Simulation summary

formula & symmetry & functional & tuned share of exact exchange at short range [%] & spread of the Wannier function that it's tuned on [Å²] \\
\hline
Ruddlesden–Popper Li$_{2}$SrNb$_{2}$O$_{7}$ & I4/mmm, No. 139 & an optimally tuned hybrid (PBE-based) & 22.5 & 1.25 \\
Li$_{4}$HgP$_{2}$ & R$\bar{3}$m, No. 166 & an optimally tuned hybrid (PBE-based) & 28.3 & 3.25 \\
Rb$_{2}$WS$_{4}$ & Pnma, No. 62 & an optimally tuned hybrid (PBE-based) & 28.0 & 2.28 \\
PdSeO$_{3}$ & C2/m, No. 12 & an optimally tuned hybrid (PBE-based) & 24.2 & 0.96 \\
Na$_{4}$HgAs$_{2}$ & R$\bar{3}$m, No. 166 & an optimally tuned hybrid (PBE-based) & 29.8 & 3.41 \\
Ga$_{2}$Se$_{3}$ & C222$_{1}$, No. 20 & an optimally tuned hybrid (PBE-based) & 32.6 & 2.31 \\
Cs2TlSb3O6 & C2 & an optimally tuned hybrid (PBE-based) & 21.4 & 1.66 \\
Cd$_{3}$Se$_{2}$Br$_{2}$ & P$\bar{4}$m2, No. 115 & an optimally tuned hybrid (PBE-based) & 46.0 & 1.73 \\